Computed values

GaN, point defect Li_{Ga}, charge -1, spin 1/2, about C3v symmetry, nucleus: Ga with 4 N at 1.88 to 1.97 Å, 3.87 Å from the atom with the most spin, mean of 6 alike
functional: DD-PBE0 on HSE06 geometries
remark: the isotropic part lacks core polarization
isotropic ⁶⁹Ga hyperfine coupling a: -4.76 MHz
axial ⁶⁹Ga hyperfine coupling b (A∥ = a + 2b): 0.29 MHz